RPBE ΔSCF on r²SCAN+rVV10 geometries run on Ir(111)-(2×2) with 0.25 ML of O in fcc sites, surface O atom (bonded to H, and to B of the adsorbate; 1.6 Å above the adsorbate-free surface's top heavy atom) beside reacted BH3 (split into B (on Ir and O), 2 × H (on Ir) and OH (with O from the slab, with no bond to the surface)), adsorbate coverage of 0.98 per nm² (remark: its lab check passed, but had no case like this; other products may be lower) finished: binding energy Eb of the oxygen 1s level with respect to the Fermi energy after calibration to one experimental line = 531.92 eV
DFT-r2SCAN run on a-InGaZnO₄, Ga atom (bonded to 4 O; 3.84 Å from the defect) at interstitial H (charge -1; as H on metal; nearest metals Zn at 1.7 Å, In at 1.9 Å, Zn at 2.7 Å, In at 2.9 Å and Ga at 3.3 Å) (remark: such values missed their lab check; a learned potential made the glass; usually not the lowest form at this charge; includes a lasting rearrangement of the glass) finished: ⁷¹Ga quadrupole coupling C_Q (eQV_zz/h) = 12.4 MHz, quadrupolar asymmetry = 0.44
r²SCAN+rVV10 run on monolayer H-MoTe2 on a polar monolayer of α-In2Se3-type Ga2S3, 1×1 on 1×1 cells, the polar layer strained to fit, the polar layer's dipole away from H-MoTe2, which lies on its sixfold side (remark: not checked against measurements) finished: K-point valence band edge referenced to the upper vacuum level = -5.088 eV, layer 1 contribution to the VBM (layers counted from the bottom) = 1 %, layer 2 contribution to the VBM (layers counted from the bottom) = 99 %, E_CBM(M) − E_vac (top side) = -4.768 eV, fraction of the CBM state localized on layer 1 from the bottom = 95 %, fraction of the CBM state localized on layer 2 from the bottom = 5 %
r²SCAN ΔSCF on r²SCAN+rVV10 geometries run on clean (0001) surface of cobalt, B atom (in BCl; bonded to Cl, and to 3 Co of the surface) of reacted BCl3 (split into BCl (on Co) and 2 × Cl (on Co)), adsorbate coverage of 1.19 per nm² (remark: its lab check passed, but had no case like this; other products may be lower) finished: binding energy Eb of the boron 1s level with respect to the Fermi energy after calibration to one experimental line = 189.07 eV
DFT-r2SCAN run on R3m InGaZnO₄ with 11.1% of the Zn atoms replaced by Hf (1.4×10²¹ cm⁻³), non-SOC calculation, crystal with distinct Ga and Zn layers, ordered array of charge-neutral dopants, undoped lattice constants from r2SCAN (remark: not checked against measurements) finished: number of free electrons per dopant atom = 2
DFT-HSE06 run on monoclinic HfO2 (P21/c), vacancy of O next to a vacancy of O, charge -1, spin 1/2, on the O site with 4 Hf at a mean 2.20 Å and the O site with 4 Hf at a mean 2.20 Å, about Ci symmetry, nucleus: O with 3 Hf at 2.05 to 2.10 Å, 2.05 Å from the atom with the most spin, mean of 2 alike finished: smallest-magnitude principal value of the ¹⁷O hyperfine tensor = -0.92 MHz, intermediate-magnitude principal value of the ¹⁷O hyperfine tensor = 3.43 MHz, ¹⁷O principal hyperfine coupling constant (largest in magnitude) = 4.06 MHz, core-polarization contribution to the ¹⁷O isotropic hyperfine coupling constant = -0.09 MHz
DFT-HSE06 run on GaAs, V(Ga), global-minimum configuration found for each charge state finished: ΔE^f (q = -1, EF = Ev, hydrostatic, ΔV/V0 = -1.5%) = -90 meV, ΔE^f (q = -1, EF = Ev, hydrostatic, ΔV/V0 = +1.5%) = 66 meV, E_f(ε) − E_f(0) for charge state q = -1 with EF at the VBM, biaxial strain ε = -2% in the (001) plane, most favorable orientation = -374 meV, E_f(ε) − E_f(0) for charge state q = -1 with EF at the VBM, biaxial strain ε = +2% in the (001) plane, most favorable orientation = -120 meV, E_form(ε = -1%) − E_form(ε = 0), uniaxial σ ∥ [110], q = -1, EF = EV, lowest-energy orientation = -106 meV, E_form(ε = +1%) − E_form(ε = 0), uniaxial σ ∥ [110], q = -1, EF = EV, lowest-energy orientation = -46 meV
DFT-HSE06 run on extra O atom at an interstitial site near the amorphous HfO₂/amorphous InGaZn₄O₇ interface, 0.5 Å into the amorphous InGaZn4O7 from interface 1, bonded to 1 Ga + 1 Hf + 1 O at charge 0, bonded to 1 Ga + 1 Hf + 2 Zn at charge -2 (remark: one site in one model; this method missed its lab check) finished: effective correlation energy U (negative for negative-U behavior), charge state -1 = -0.49 eV
DFT-PBEsol run on skutterudite LaRu₄P₁₂, r2SCAN-relaxed structure finished: vF (Fermi-surface average) = 2.41 ×10⁵ m/s
a collision-limit estimate on ωB97M(2)//PBE0-D3(BJ) with Lindemann falloff run on gas-phase reaction Al(iPr-amd)(C2H5)2 → Al(iPr-amd)(C2H5) + C2H5, iPr-amd: N,N'-diisopropylacetamidinate (remark: not checked against measurements) finished: log10 of an upper bound on the rate constant in s⁻¹ at 300 °C, in 100 Pa of N₂ = -11.1
ωB97M-V//ωB97X-D3(BJ) run on gas-phase dissociation AlMe(NMe2)2 → AlMe(NMe2) + NMe2 (remark: not checked against measurements) finished: bond dissociation energy at 0 K = 4.01 eV
optB88-vdW//rev-vdW-DF2 run on reaction IrCp(CO)* → Ir(CO)* + (Cp)* on Al/Ir-terminated IrAl(110) (remark: the same calculation in rev-vdW-DF2 missed its lab check) finished: forward barrier Ea,fwd, referenced to the adsorbed reactant = 0.90 eV